amorphous In-Ga-Zn-O (In:Ga:Zn = 2:1:1), Ga atom (with a share of the trapped electrons; neighbours O at 1.81, 1.85 and 1.93 Å; nearest metal In at 2.67 Å; 1.91 Å from the defect) at an O vacancy (charge 0; the missing O was bonded to 3 In and 1 Ga; nearest metals In at 1.8 Å, Ga at 1.9 Å, In at 2.6 Å, In at 3.4 Å and In at 3.6 Å) by HSE06 on r²SCAN geometries (remark: such values missed their lab check; a learned potential made the glass) -> quadrupole coupling C_Q of ⁷¹Ga 16.2 MHz, field-gradient asymmetry η 0.68
melt-quenched amorphous InGaZnO₄ (quench rate 3 K/ps), Ga atom (bonded to 4 O; 3.35 Å from the defect) at an O vacancy holding one H (charge -1; as H on metal; the missing O was bonded to 2 In, 1 Ga and 1 Zn; nearest metals In at 1.3 Å, In at 2.1 Å, Ga at 2.3 Å, Zn at 2.7 Å and Ga at 3.4 Å) by r2SCAN (remark: such values missed their lab check; a learned potential made the glass; metals trap two of the electrons, and in HSE06 such forms are almost never as stable as charge +1) -> quadrupole coupling C_Q of ⁷¹Ga -21.0 MHz, field-gradient asymmetry η 0.72
amorphous In-Ga-Zn-O (In:Ga:Zn = 1:1:4), Ga atom (bonded to 4 O; 3.65 Å from the defect) at an O vacancy (charge +2; the missing O was bonded to 1 In and 3 Zn; nearest metals Zn at 1.9 Å, Zn at 2.1 Å, In at 2.2 Å, Zn at 2.5 Å and Zn at 3.6 Å) by r2SCAN (remark: such values missed their lab check; a learned potential made the glass) -> quadrupole coupling C_Q of ⁷¹Ga -13.4 MHz, field-gradient asymmetry η 0.75
amorphous In-Ga-Zn-O (In:Ga:Zn = 2:3:1), Ga atom (bonded to 4 O; 3.73 Å from the defect) at an O vacancy holding two H (charge 0; as two H on metals; the missing O was bonded to 2 In, 1 Ga and 1 Zn; nearest metals In at 1.8 Å, Ga at 2.1 Å, Zn at 2.4 Å, In at 2.4 Å and In at 3.4 Å) by LAK on r²SCAN geometries (remark: such values missed their lab check; a learned potential made the glass) -> quadrupole coupling C_Q of ⁷¹Ga -12.8 MHz
amorphous In-Ga-Zn-O (In:Ga:Zn = 3:2:1), Ga atom (bonded to 5 O at 1.84 to 2.11 Å), quenched sample no. 1, free of defects by r2SCAN (remark: such values missed their lab check; a learned potential made the glass) -> quadrupole coupling C_Q of ⁷¹Ga 20.4 MHz, field-gradient asymmetry η 0.40
amorphous In-Ga-O with In:Ga = 3:1, Ga atom (bonded to 5 O; 3.90 Å from the defect) at an O vacancy (charge +2; the missing O was bonded to 3 In; nearest metals In at 2.3 Å, In at 2.4 Å, In at 2.5 Å, In at 2.8 Å and Ga at 3.7 Å) by r2SCAN (remark: such values missed their lab check; a learned potential made the glass; the sign means little, as η is near 1) -> quadrupole coupling C_Q of ⁷¹Ga 27.7 MHz, field-gradient asymmetry η 0.97
amorphous In-Ga-Zn-O (In:Ga:Zn = 1:2:1), Ga atom (bonded to 4 O; 3.14 Å from the defect) at an O vacancy holding two H (charge +2; as one H on metal and a hydroxyl; the missing O was bonded to 1 In, 2 Ga and 1 Zn; nearest metals Ga at 1.7 Å, Ga at 2.2 Å, In at 2.4 Å, Zn at 2.5 Å and Zn at 3.6 Å) by LAK on r²SCAN geometries (remark: such values missed their lab check; a learned potential made the glass) -> quadrupole coupling C_Q of ⁷¹Ga -8.7 MHz
amorphous Ga-Zn-O with Ga:Zn = 1:2, Ga atom (neighbours O at 1.86, 1.99, 1.99 and 2.17 Å; H at 1.63 Å; nearest metal Zn at 2.91 Å; 1.63 Å from the defect) at interstitial H (charge -1; as H on metal; nearest metals Ga at 1.6 Å, Zn at 1.8 Å, Zn at 2.8 Å, Ga at 2.9 Å and Ga at 2.9 Å) by r2SCAN (remark: such values missed their lab check; a learned potential made the glass; usually not the lowest form at this charge) -> quadrupole coupling C_Q of ⁷¹Ga -32.2 MHz, field-gradient asymmetry η 0.59
amorphous In-Ga-Zn-O (In:Ga:Zn = 1:1:2), Ga atom (bonded to 4 O at 1.81 to 1.88 Å), quenched sample no. 2, free of defects by LAK on r²SCAN geometries (remark: such values missed their lab check; a learned potential made the glass) -> quadrupole coupling C_Q of ⁷¹Ga -17.7 MHz
amorphous In-Ga-Zn oxide (In:Ga:Zn = 1:3:6), Ga atom (bonded to 4 O; 3.96 Å from the defect) at an O vacancy holding one H (charge -1; as H on metal; the missing O was bonded to 1 Ga and 3 Zn; nearest metals Zn at 1.4 Å, Zn at 1.4 Å, Zn at 1.6 Å, Zn at 3.4 Å and Zn at 3.4 Å) by r2SCAN (remark: such values missed their lab check; a learned potential made the glass; metals trap two of the electrons, and in HSE06 such forms are almost never as stable as charge +1) -> quadrupole coupling C_Q of ⁷¹Ga -21.0 MHz, field-gradient asymmetry η 0.39
Ga₂O₃ (amorphous), Ga atom (bonded to 5 O; to 4 O without the defect; 2.80 Å from the defect) at interstitial H (charge +1; as a hydroxyl; nearest metals Ga at 2.4 Å, Ga at 2.5 Å, Ga at 2.5 Å, Ga at 2.7 Å and Ga at 2.8 Å) by r2SCAN (remark: such values missed their lab check; a learned potential made the glass; the sign means little, as η is near 1) -> quadrupole coupling C_Q of ⁷¹Ga 12.9 MHz, field-gradient asymmetry η 0.90
amorphous Ga-Zn-O with Ga:Zn = 2:1, Ga atom (bonded to 4 O at 1.82 to 1.88 Å), quenched sample no. 2, free of defects by HSE06 on r²SCAN geometries (remark: such values missed their lab check; a learned potential made the glass) -> quadrupole coupling C_Q of ⁷¹Ga -13.9 MHz
amorphous Ga-Zn-O with Ga:Zn = 5:1, Ga atom (bonded to 4 O; 3.76 Å from the defect) at interstitial H (charge -1; as a hydroxyl; nearest metals Ga at 2.5 Å, Ga at 2.6 Å, Ga at 2.6 Å, Ga at 2.7 Å and Ga at 2.8 Å) by HSE06 on r²SCAN geometries (remark: such values missed their lab check; a learned potential made the glass; metals trap two of the electrons, and in HSE06 such forms are almost never as stable as charge +1) -> quadrupole coupling C_Q of ⁷¹Ga -26.0 MHz
amorphous In-Ga-O with In:Ga = 1:5, Ga atom (bonded to 5 O at 1.87 to 1.95 Å), quenched sample no. 2, free of defects by HSE06 on r²SCAN geometries (remark: such values missed their lab check; a learned potential made the glass) -> quadrupole coupling C_Q of ⁷¹Ga 7.6 MHz
amorphous In-Ga-Zn-O (In:Ga:Zn = 1:3:2), Ga atom (bonded to 4 O; 3.88 Å from the defect) at interstitial H (charge -1; as H on metal; nearest metals Zn at 1.7 Å, In at 1.8 Å, Ga at 2.8 Å, In at 3.2 Å and Zn at 3.2 Å) by r2SCAN (remark: such values missed their lab check; a learned potential made the glass; the structure isn't a minimum in HSE06; usually not the lowest form at this charge) -> quadrupole coupling C_Q of ⁷¹Ga 17.1 MHz, field-gradient asymmetry η 0.69
amorphous Ga-Zn oxide (Ga:Zn = 1:5), Ga atom (bonded to 4 O at 1.83 to 1.90 Å) (the lower in coupling of 2 such), defect-free, quenched sample 2 by LAK on r²SCAN geometries (remark: such values missed their lab check; a learned potential made the glass; the sign means little, as η is near 1) -> quadrupole coupling C_Q of ⁷¹Ga -10.9 MHz
amorphous In-Ga-Zn oxide (In:Ga:Zn = 5:1:3), Ga atom (bonded to 4 O; 2.54 Å from the defect) at interstitial H (charge +1; as a hydroxyl; nearest metals Zn at 2.2 Å, Ga at 2.5 Å, In at 2.7 Å, In at 2.7 Å and In at 2.7 Å) by r2SCAN (remark: such values missed their lab check; a learned potential made the glass; the structure isn't a minimum in HSE06) -> quadrupole coupling C_Q of ⁷¹Ga 22.6 MHz, field-gradient asymmetry η 0.54
amorphous In-Ga-Zn-O (In:Ga:Zn = 4:2:3), Ga atom (bonded to 4 O; 3.38 Å from the defect) at interstitial H (charge -1; as a hydroxyl; nearest metals In at 2.6 Å, In at 2.7 Å, In at 3.0 Å, Zn at 3.0 Å and In at 3.2 Å) by LAK on r²SCAN geometries (remark: such values missed their lab check; a learned potential made the glass; metals trap two of the electrons, and in HSE06 such forms are almost never as stable as charge +1) -> quadrupole coupling C_Q of ⁷¹Ga 6.6 MHz
amorphous In-Ga-Zn-O (In:Ga:Zn = 3:1:1), Ga atom (bonded to 5 O; 3.41 Å from the defect) at interstitial H (charge -1; as H on metal; nearest metals Zn at 1.7 Å, In at 1.9 Å, In at 3.0 Å, In at 3.3 Å and Ga at 3.4 Å) by HSE06 on r²SCAN geometries (remark: such values missed their lab check; a learned potential made the glass; usually not the lowest form at this charge; the sign means little, as η is near 1) -> quadrupole coupling C_Q of ⁷¹Ga -14.2 MHz
amorphous In-Ga-Zn-O (In:Ga:Zn = 2:1:3), Ga atom (bonded to 4 O; to 5 O without the defect; 2.57 Å from the defect) at an O vacancy (charge +2; the missing O was bonded to 1 In, 1 Ga and 2 Zn; nearest metals Zn at 2.1 Å, Zn at 2.1 Å, In at 2.4 Å, Ga at 2.6 Å and In at 3.0 Å) by HSE06 on r²SCAN geometries (remark: such values missed their lab check; a learned potential made the glass) -> quadrupole coupling C_Q of ⁷¹Ga 25.6 MHz
amorphous Ga-Zn-O with Ga:Zn = 1:1, Ga atom (bonded to 4 O; 3.92 Å from the defect) at an O vacancy (charge +2; the missing O was bonded to 1 Ga and 2 Zn; nearest metals Ga at 1.8 Å, Zn at 2.1 Å, Zn at 2.2 Å, Ga at 3.2 Å and Zn at 3.5 Å) by r2SCAN (remark: such values missed their lab check; a learned potential made the glass) -> quadrupole coupling C_Q of ⁷¹Ga 14.8 MHz, field-gradient asymmetry η 0.70
amorphous In-Ga-Zn oxide (In:Ga:Zn = 2:2:1), Ga atom (bonded to 4 O; 3.10 Å from the defect) at interstitial H (charge -1; as a hydroxyl; nearest metals Zn at 2.5 Å, Ga at 2.5 Å, In at 2.8 Å, Zn at 2.8 Å and In at 3.0 Å) by r2SCAN (remark: such values missed their lab check; a learned potential made the glass; metals trap two of the electrons, and in HSE06 such forms are almost never as stable as charge +1) -> quadrupole coupling C_Q of ⁷¹Ga -12.8 MHz, field-gradient asymmetry η 0.59
amorphous In-Ga-Zn-O (In:Ga:Zn = 2:1:2), Ga atom (neighbours O at 1.86, 1.89 and 1.90 Å; H at 1.60 Å; nearest metal Ga at 2.99 Å; 1.6 Å from the defect) at interstitial H (charge -1; as H on metal; nearest metals Ga at 1.6 Å, Ga at 2.1 Å, Zn at 2.9 Å, Ga at 3.2 Å and Ga at 3.2 Å) by LAK on r²SCAN geometries (remark: such values missed their lab check; a learned potential made the glass; usually not the lowest form at this charge) -> quadrupole coupling C_Q of ⁷¹Ga -10.1 MHz, field-gradient asymmetry η 0.59
amorphous In-Ga-Zn-O (In:Ga:Zn = 4:1:1), Ga atom (bonded to 4 O at 1.83 to 1.86 Å), quenched sample no. 3, free of defects by LAK on r²SCAN geometries (remark: such values missed their lab check; a learned potential made the glass) -> quadrupole coupling C_Q of ⁷¹Ga -16.5 MHz